| compound | system | theory | remark | log10 of the net rate per site in s⁻¹, ignoring competing reactions (150 °C) | log10 of the net rate per site in s⁻¹, ignoring competing reactions (250 °C) | log10 of the net rate per site in s⁻¹, ignoring competing reactions (350 °C) |
|---|---|---|---|---|---|---|
| hydroxyl-covered (1̄11) face of monoclinic-phase HfO₂ with 2.3 singly coordinated and 2.3 bridging OH species per nm² | reaction [C4H9S]* + HfCl4 → Cl* + [C4H9S]HfCl3 at a full inhibitor layer of butanethiol (bound by BuSH + OH* → C4H9S* + H2O; 3.8 per nm²), less one molecule per cell,, 1.31 nm² cell, gas at 10 Pa | transition-state theory on HSE06-D3(BJ)//r2SCAN+rVV10 | not checked against measurements; no saddle was found; the adsorbed product is only the whole precursor, with a bridging ligand; the products lie above the transition state; with estimated vibrations | -14.3 | -7.6 | -3.0 |